Computed values

CaBi2O4 (space group P-1), gap: G0W0, wavelength: 193, period: 100, width: 30, height: 150 by Meep, on r2SCAN with the gap of G0W0 from r2SCAN => extinction ratio of the wire grid at 193 nm 40.2 dB, 193 nm transmittance as a wire-grid polarizer 26 %
Ga2Ba6N6HI (space group Pm, No. 6) by Meep, on r2SCAN with the gap of HSE06 => extinction ratio of the wire grid at 193 nm 24.5 dB, 193 nm transmittance as a wire-grid polarizer 32 %
BiDy2PrCs4S8 (space group C2/m, No. 12) by Meep, on r2SCAN with the gap of HSE06 => extinction ratio of the wire grid at 193 nm 45.7 dB, 193 nm transmittance as a wire-grid polarizer 28 %
SbOCl (space group P21/c, No. 14) by Meep, on r2SCAN+rVV10 with the gap of HSE06 => extinction ratio of the wire grid at 193 nm 33.6 dB, 193 nm transmittance as a wire-grid polarizer 26 %
PtB (space group P-3m1, No. 164) by Meep, on r2SCAN => extinction ratio of the wire grid at 193 nm 26.0 dB, 193 nm transmittance as a wire-grid polarizer 28 %
Sn7Hf3Pb10O30 (space group R3, No. 146) by Meep, on r2SCAN+rVV10 with the gap of HSE06 => extinction ratio of the wire grid at 193 nm 35.9 dB, 193 nm transmittance as a wire-grid polarizer 20 %
FePdAs (space group P21/m), gap: HSE06, wavelength: 193, period: 100, width: 30, height: 150 by Meep, on r2SCAN => extinction ratio of the wire grid at 193 nm 21.9 dB, 193 nm transmittance as a wire-grid polarizer 29 %
Ga2In7CdON9 (space group P1, No. 1) by Meep, on r2SCAN with the gap of HSE06 => extinction ratio of the wire grid at 193 nm 56.6 dB, 193 nm transmittance as a wire-grid polarizer 28 %
SnTiO3 (space group R-3, No. 148), gap: HSE06, wavelength: 193, period: 100, width: 30, height: 150 by Meep, on r2SCAN with the gap of HSE06 => extinction ratio of the wire grid at 193 nm 28.9 dB, 193 nm transmittance as a wire-grid polarizer 28 %
wurtzite-derived orthorhombic SnZnN2 (space group Pna21, No. 33) by Meep, on r2SCAN with the gap of HSE06 => extinction ratio of the wire grid at 193 nm 35.2 dB, 193 nm transmittance as a wire-grid polarizer 27 %
Cu2TaNbO6 (space group C2/m) by Meep, on r2SCAN+U with the gap of HSE06 => extinction ratio of the wire grid at 193 nm 34.6 dB, 193 nm transmittance as a wire-grid polarizer 27 %
Sc5Y10TlK14S30 (space group C2, No. 5) by Meep, on r2SCAN with the gap of HSE06 => extinction ratio of the wire grid at 193 nm 59.3 dB, 193 nm transmittance as a wire-grid polarizer 28 %
Li3Se4 (space group P1, No. 1) by Meep, on r2SCAN+rVV10 with the gap of HSE06 => extinction ratio of the wire grid at 193 nm 34.0 dB, 193 nm transmittance as a wire-grid polarizer 29 %
TaIr3Ni2O12 (space group Cmmm, No. 65), gap: HSE06, wavelength: 193, period: 100, width: 30, height: 150 by Meep, on r2SCAN => extinction ratio of the wire grid at 193 nm 28.8 dB, 193 nm transmittance as a wire-grid polarizer 28 %
Pt2CsS3 (space group R-3m, No. 166) by Meep, on r2SCAN with the gap of HSE06 => extinction ratio of the wire grid at 193 nm 42.7 dB, 193 nm transmittance as a wire-grid polarizer 29 %
Ta2Ti2Cu3O12 (space group Pn-3, No. 201) by Meep, on r2SCAN+U with the gap of HSE06 => extinction ratio of the wire grid at 193 nm 52.0 dB, 193 nm transmittance as a wire-grid polarizer 28 %
ZnCdTeI2 (space group Imm2, No. 44) by Meep, on r2SCAN with the gap of HSE06 => extinction ratio of the wire grid at 193 nm 33.1 dB, 193 nm transmittance as a wire-grid polarizer 26 %
dreyerite (VBiO4), gap: HSE06, wavelength: 193, period: 100, width: 30, height: 150 by Meep, on r2SCAN with the gap of HSE06 => extinction ratio of the wire grid at 193 nm 40.0 dB, 193 nm transmittance as a wire-grid polarizer 19 %
r-BN (space group R3m, No. 160) by Meep, on r2SCAN with the gap of HSE06 => extinction ratio of the wire grid at 193 nm 33.0 dB, 193 nm transmittance as a wire-grid polarizer 14 %
enargite-type Cu3PS4 by Meep, on r2SCAN+rVV10 with the gap of HSE06 => extinction ratio of the wire grid at 193 nm 37.0 dB, 193 nm transmittance as a wire-grid polarizer 24 %
TiSe5 (space group Cmcm) by Meep, on r2SCAN+D4 => extinction ratio of the wire grid at 193 nm 9.9 dB, 193 nm transmittance as a wire-grid polarizer 22 %
InSb3O6 (space group P21/c, No. 14) by Meep, on r2SCAN+rVV10 with the gap of HSE06 => extinction ratio of the wire grid at 193 nm 48.2 dB, 193 nm transmittance as a wire-grid polarizer 28 %
BiBaO2Br (space group Pnma, No. 62), gap: HSE06, wavelength: 193, period: 100, width: 30, height: 150 by Meep, on r2SCAN+rVV10 with the gap of HSE06 => extinction ratio of the wire grid at 193 nm 38.4 dB, 193 nm transmittance as a wire-grid polarizer 25 %
Sc4NiN4 (space group I4/mmm, No. 139) by Meep, on r2SCAN => extinction ratio of the wire grid at 193 nm 33.3 dB, 193 nm transmittance as a wire-grid polarizer 27 %
NaPt2S3 (space group P63mc) by Meep, on r2SCAN with the gap of HSE06 => extinction ratio of the wire grid at 193 nm 48.1 dB, 193 nm transmittance as a wire-grid polarizer 28 %
Ti3Ta2V4WO20 (space group Cmmm), gap: own, wavelength: 193, period: 100, width: 30, height: 150 by Meep, on r2SCAN+U => extinction ratio of the wire grid at 193 nm 35.5 dB, 193 nm transmittance as a wire-grid polarizer 29 %
ZnCd2I6 (space group P-31m, No. 162), gap: G0W0, wavelength: 193, period: 100, width: 30, height: 150 by Meep, on r2SCAN with the gap of G0W0 from r2SCAN => extinction ratio of the wire grid at 193 nm 25.2 dB, 193 nm transmittance as a wire-grid polarizer 31 %
YAg3S3 (space group R-3) by Meep, on r2SCAN with the gap of HSE06 => extinction ratio of the wire grid at 193 nm 31.5 dB, 193 nm transmittance as a wire-grid polarizer 26 %
SrMg2Ga2N4 (space group P4/m), gap: HSE06, wavelength: 193, period: 100, width: 30, height: 150 by Meep, on r2SCAN with the gap of HSE06 => extinction ratio of the wire grid at 193 nm 40.5 dB, 193 nm transmittance as a wire-grid polarizer 27 %
SrMgZnN2 (space group P-3m1) by Meep, on r2SCAN with the gap of HSE06 => extinction ratio of the wire grid at 193 nm 49.5 dB, 193 nm transmittance as a wire-grid polarizer 28 %
ZrZn3Sb8O17 (space group P1, No. 1) by Meep, on r2SCAN+rVV10 with the gap of HSE06 => extinction ratio of the wire grid at 193 nm 41.3 dB, 193 nm transmittance as a wire-grid polarizer 28 %
InBiO2 (space group Cmcm, No. 63) by Meep, on r2SCAN+rVV10 => extinction ratio of the wire grid at 193 nm 14.1 dB, 193 nm transmittance as a wire-grid polarizer 28 %